Calculated properties

optB88-vdW//rev-vdW-DF2 run on reaction Al(N(CH3)2)(CH3)2* → Al(CH3)2* + N(CH3)2* on Mo(321) (remark: the same calculation in rev-vdW-DF2 missed its lab check) finished: reaction barrier measured from the adsorbed reactant = 0.12 eV, apparent activation energy relative to the gas-phase reactant = -2.85 eV
HSE06 (partly with r2SCAN force constants) + T-matrix and Boltzmann transport run on cubic BAs (F4̄3m, no. 216), C_As, charge -1, no free-carrier scattering (remark: the same calculation in r2SCAN missed its lab check on dopants that give free carriers; from a small supercell, whose images affect the defect strongly) finished: defect density threshold for 10% suppression of κ_ph at T = 300 K = 7e+17 cm^-3, defect density threshold for 50% suppression of κ_ph at T = 300 K = 7.9e+18 cm^-3
r2SCAN-D4//ωB97X-D3(BJ) run on gas-phase dissociative ionization e⁻ + c-C5H10 → C5H9 (SMILES [CH]1CCCC1) + H⁺ + 2 e⁻, parent molecule: cyclopentane finished: reaction threshold energy from thermochemistry at 0 K = 17.41 eV
ωB97X-D3(BJ) run on gaseous Nb(NtBu)(OH)3, name: (tert-butylimido)trihydroxoniobium finished: interatomic distance d(Nb-N) = 1.739 Å, r(Nb-O) (center to ligand) = 1.915 Å, smallest nitrogen–niobium–oxygen angle = 108 °, largest nitrogen–niobium–oxygen bond angle = 109 °, O–Nb–O valence angle = 110 °
rev-vdW-DF2 on r2SCAN+rVV10 geometries run on borophosphosilicate glass with three B and two P to 14 Si (modelled as Si28B6P4O75), reaction B-O + HF → B-F + H-O of one molecule with one B-O bond, at one 1.35 Å bond picked for a low product, with the attacked B bonded to 3 O, and the leaving O to 1 B and 1 Si at an angle of 134° to the bond (remark: the same calculation in r2SCAN+rVV10 missed its lab check on reaction energies; the glass is a bond-switching model; the attacked bond doesn't fully break) finished: energy of the product minus that of the free molecule plus the empty glass = -1.05 eV
DD-PBE0 on HSE06 geometries run on Si-I, Nᵢ–Sb_Si pair, charge +1, spin 1/2, about Cs symmetry, nucleus: N with 3 Si at 1.73 to 1.77 Å, part of the defect, 1.73 Å from the atom with the most spin (remark: sensitive to the k-mesh; rough, as it's sensitive to the k-mesh) finished: isotropic part of the nitrogen-14 hyperfine tensor = 3.60 MHz, ¹⁴N anisotropic hyperfine constant b (A∥ = a + 2b) = 0.87 MHz
r2SCAN+rVV10 run on ZnEt2 adsorbed on Ge(100)-(2×1), with one OH and one H on each dimer, and every OH on the same side of the row, coverage 0.78 per nm², intact (remark: not checked against measurements; at best metastable, as a reacted form is lower in r2SCAN+rVV10) finished: binding energy to the surface (negative if bound) = -0.83 eV
harmonic transition-state theory on rev-vdW-DF2 run on the reaction RuCp2* → Ru(Cp)* + (Cp)* on Al-terminated RuAl(100) (remark: this method missed its lab check on barriers; the saddle is mainly another motion than the bond's breaking) finished: lg(k_fwd/s⁻¹) at 200 °C = -4.8, lg(k_fwd/s⁻¹) at 300 °C = -1.9, lg(k_fwd/s⁻¹) at 400 °C = 0.1, log₁₀(k_−1/s⁻¹), reverse step, per site with θ = 1 for each reacting adsorbate, T = 300 °C = -19.7, reactive sticking coefficient at 300 °C (log10) = -13.3
ωB97M(2)//PBE0-D3(BJ) run on gas-phase reaction Al(N(CH3)2)(CH3)2 → AlH(CH3)2 + CH3NCH2 (remark: the same calculation in ωB97M-V missed its lab check on main-group barriers; the saddle lies below the separated products) finished: Eyring activation enthalpy at 298 K (single step) = 166.8 kJ mol⁻¹
DFT-PBEsol run on polar orthorhombic (Pca21) HfO2 with Al on 12.5% of the cation sites and compensating vacancies on 3.12% of the O sites, with the dopants filling adjacent cation planes in turn, normal to the polar phase's a axis, stress-free, Hf28Al4O62 cell, single domain, axis 1 the long one and 3 along the polarization as counted from fluorite (remark: not checked against measurements) finished: piezoelectric coefficient e33 = -2.14 C m⁻², piezoelectric coefficient e31 = -2.05 C m⁻², piezoelectric coefficient e32 = -1.56 C m⁻², piezoelectric coefficient e15 = -0.28 C m⁻², piezoelectric coefficient e24 = 0.63 C m⁻²
PBEsol at r2SCAN's lattice run on cubic InP (F4̄3m, no. 216), Hᵢ–Be_In pair, charge 0, C3v symmetry (remark: further local modes may be missing) finished: bond length r(H–P) at the defect centre (64-site cell, one-point Brillouin-zone sampling) = 1.441 Å, bond length r(Be–H) at the defect centre (64-site cell, one-point Brillouin-zone sampling) = 2.034 Å
r2SCAN-D4//ωB97X-D3(BJ) run on gas-phase dissociation SnMeF2 → SnF2 + CH3 (remark: not checked against measurements) finished: BDE at 0 K = 0.75 eV
HSE06 on r2SCAN geometries run on amorphous In-Ga-Zn-O (In:Ga:Zn = 1:4:1), O atom (bonded to 1 In and 2 Ga; 2.15 Å from the defect) at interstitial H (charge -1; as a hydroxyl; nearest metals Ga at 2.4 Å, Ga at 2.4 Å, Ga at 2.5 Å, In at 2.7 Å and In at 2.9 Å) (remark: such values missed their lab check; a learned potential made the glass; metals trap two of the electrons, and in HSE06 such forms are almost never as stable as charge +1; includes a lasting rearrangement of the glass) finished: ¹⁷O C_Q = 6.33 MHz
HISS run on amorphous indium gallium oxide (In:Ga = 3:1 in atomic ratio) with interstitial fluorine, at a site where it rests at charge -1 as a fluoride ion, with F bonded to Ga at 2.02 Å, In at 2.40 Å, In at 2.43 Å, Fermi level at the conduction band minimum, against ½F2 (remark: a learned potential made the glass; not checked against measurements; one site in one model) finished: ΔE_f (charge -1) = -3.09 eV
r2SCAN+rVV10 on rescaled r2SCAN geometries run on Au (Fm3̄m, no. 225), Hᵢ, under 1 bar of H2, if no compound forms finished: log10 of the equilibrium concentration of dissolved H in atoms per host atom at 100 °C = -14.4, log10 of the equilibrium concentration of dissolved H in atoms per host atom at 400 °C = -9.1, log10 of the equilibrium concentration of dissolved H in atoms per host atom at 800 °C = -6.5
HSE06 + Boltzmann transport with a constant mean free path run on Li2La2Ge3 (Cmcm), r2SCAN structure, axes a < c < b (remark: the same calculation in r2SCAN missed its lab check; so anisotropic that a polycrystal's value can lie far from the mean) finished: apparent carrier density 1/(e·abs(⟨R_H⟩)) at 295 K = 1.02 ×10²² cm⁻³, ratio of Hall mobility to mean free path (in nm) at 295 K = 0.791 cm²/(V s)
scalar-relativistic r2SCAN run on neutral As atom interacting with a neutral Sn atom in vacuum, lowest electronic state found, classical scattering by the repulsive part of the potential, As striking Sn at rest, by laboratory energy (remark: not checked against measurements) finished: nuclear stopping cross section at 163 eV = 359 eV Å², nuclear stopping cross section at 489 eV = 691 eV Å², nuclear stopping cross section at 1631 eV = 1300 eV Å², nuclear stopping cross section at 4893 eV = 2030 eV Å²
RPBE run on Mo_6 on TiN(111) with the next N plane completely substituted by O, unreacted with the surface (remark: the same calculation in r2SCAN+rVV10 missed its lab check; an idealized termination) finished: energy of the heaped or upright form less the flat-lying form = -0.52 eV
RPBE ΔSCF on r2SCAN+rVV10 geometries run on bare Cu(111), Al atom (bonded to 3 Br, and to 3 Cu of the surface) of intact adsorbed AlBr3, coverage 1.14 per nm² (remark: not checked against measurements) finished: work-function-corrected Al 2p3/2 binding energy shift vs. Al with 3 bonded Br neighbours in AlBr₃ vapour (Φ of the adsorbate-free surface added) = -3.47 eV
DFT-PBEsol run on polar Pca2₁ phase of HfO₂ with 6.25 cat.% Sc and compensating vacancies on 1.56% of O sites, (001) film at +3% biaxial strain, one quasi-random Hf30Sc2O63 cell, single domain, axis 1 the long one and 3 along the polarization as counted from fluorite (remark: not checked against measurements) finished: stiffness tensor element c11 = 154 GPa, stiffness tensor element c22 = 330 GPa, stiffness tensor element c33 = 327 GPa, stiffness tensor element c23 = 94 GPa, stiffness tensor element c13 = 42 GPa, stiffness tensor element c12 = 28 GPa
r2SCAN+rVV10 run on rutile cell of 8 TiO₂ formula units with substitution of 2 La for Ti and 2 Cl for O, lowest arrangement found, stress-free, space group P1, the ideal rutile cell's axes a ≤ b (remark: not checked against measurements; the rutile cell is probably only metastable; the rutile cell is partly reconstructed) finished: a = 5.198 Å, b = 5.198 Å, c = 3.180 Å, V/f.u. = 41.39 Å³, maximum absolute deviation of the lattice angles α, β, γ from 90° = 14.6 °
DFT-PBEsol run on polar orthorhombic ZrO₂ (space group Pca2_1) with 3.12% of the cations replaced by Mg and 6.25% by Ta, stress-free, one quasi-random Zr29Ta2MgO64 cell, single domain, axis 1 the long one and 3 along the polarization as counted from fluorite (remark: not checked against measurements) finished: piezoelectric coefficient d33 = -2.5 pm/V, piezoelectric coefficient d31 = -3.0 pm/V, piezoelectric coefficient d32 = -2.9 pm/V, piezoelectric coefficient d15 = -3.4 pm/V, piezoelectric coefficient d24 = 9.7 pm/V, d33,f (clamped film, along c) = -4.36 pm/V
r2SCAN+rVV10 run on bare Co(0001) surface, reaction Ru(dmbd)(CO)3 → Ru(CO)3* + dmbd* (Ru(dmbd)(CO)3 = tricarbonyl(2,3-dimethylbutadiene)ruthenium), 0.84 nm² cell (remark: not checked against measurements) finished: E(adsorbed products) − E(separated reactants) = -3.05 eV
BEEF-vdW on rescaled rev-vdW-DF2 geometries run on S substituting for one Nb atom at a depth of 0.7 Å in Si-terminated NbSi₂(101̄2), S relaxes off the site (remark: the same calculation in rev-vdW-DF2 missed its lab check on pure metals) finished: E_sub (S from H₂S(g) − H₂(g), Nb to Nb(s)) = 1.02 eV, impurity segregation energy, E(this site) − E(same site type 4.1 Å deep) = -3.24 eV
ωB97M(2) with measured sublimation enthalpies run on reaction Ir(acac)(CO)2(g) + 3/2 O2(g) → Ir(s) + 7 CO(g) + 7/2 H2(g), acac: acetylacetonate (remark: the same calculation in ωB97M-V missed its lab check) finished: enthalpy of reaction at 298 K = -0.31 eV
HSE06 ΔSCF on r2SCAN+rVV10 geometries run on amorphous SiO₂ bearing 4.1 OH groups per square nanometer, N atom (in a molecule with no bond to the surface; bonded to 2 C and Si; accepting an H bond from O; one of 2 alike) of intact adsorbed SiMe2(NMe2)2, coverage 0.69 per nm² (remark: not checked against measurements; one small patch, and a learned potential made the glass; the surface is metastable, as it has a lower form) finished: ΔBE(N 1s) relative to N bonded to 2 C and 1 Si in Me2Si(NMe2)2(g) = 1.04 eV
DFT-HSE06 run on substitutional Sn on an In site with added H near the amorphous HfO₂/amorphous In₃GaZn₂O₈ interface, 1.5 Å into the amorphous In3GaZn2O8 from interface 1 (remark: one site in one model; one charge is only metastable; this method missed its lab check) finished: ε(+2/+1) − E_VBM, a-In₃GaZn₂O₈ = 2.74 eV, ε(+2/0) − E_VBM, a-In₃GaZn₂O₈ = 2.49 eV
a collision-limit estimate on PBE0-D3(BJ) run on gas-phase reaction PMe2(OMe) → PMe2 + OMe (remark: not checked against measurements) finished: log10 of an upper bound on the high-pressure rate constant in s⁻¹ at 200 °C = -17.6, log10 of an upper bound on the high-pressure rate constant in s⁻¹ at 300 °C = -11.3, log10 of an upper bound on the high-pressure rate constant in s⁻¹ at 400 °C = -6.9
rev-vdW-DF2 run on SiCH₃ adsorbed on Ru/Si-terminated CsCl-type RuSi(110) finished: Bader charge on the adsorbate (net) = 0.58 e, ΔΦ upon adsorption (1 adsorbate per 0.97 nm²) = -0.70 eV, highest harmonic wavenumber of the adsorbate = 3036 cm^-1
CCSD(T)//PBE0-D3(BJ) run on the gas-phase reaction As(SiH3)3 → As(SiH3)2 + SiH3 finished: bond strength as the dissociation enthalpy at T = 298 K = 283.0 kJ mol⁻¹
r2SCAN with HSE06 band edges run on rutile SnO2 (P42/mnm), interstitial Mo (remark: a lower state may be missing; a further charge may be stable) finished: lowest value of q among the stable charge states = 1 e
PBE0-D3(BJ) run on gaseous Co(acac)(C2H4)2, acac: acetylacetonato (remark: a ground state's spin is unsure) finished: min. d(Co-O) (central atom–ligand) = 1.922 Å, maximum centre–ligand Co–O bond distance = 2.025 Å, min. d(Co-C) (central atom–ligand) = 2.059 Å, maximum centre–ligand Co–C bond distance = 2.153 Å, IAO atomic charge at the Co centre = 1.10 e, QTAIM atomic charge q(Co) at the central atom = 0.99 e